First-principles data

Crystal & System & Method & Remark & Result \\
\hline
H* on Ir(211) with 1.8 pre-adsorbed CH$_{2}$CHCH$_{2}$* per nm² & simulation cell of 1.09 nm² in the surface plane & optB88-vdW//rev-vdW-DF2 & the same calculation in rev-vdW-DF2 missed its lab check on clean surfaces & formation energy referenced to gas-phase H$_{2}$ -0.71 eV; adsorption energy relative to that on the clean surface (positive = destabilized) 0.00 eV \\
HCOO/Ru(0001) with 2.5 acac nm⁻² preadsorbed & 1.59 nm² cell, acac: acetylacetonate & r2SCAN+rVV10//rev-vdW-DF2 & the same calculation in rev-vdW-DF2 missed its lab check on clean surfaces & formation energy taking H$_{2}$O(g), CH$_{4}$(g) and H$_{2}$(g) as reference states 0.66 eV \\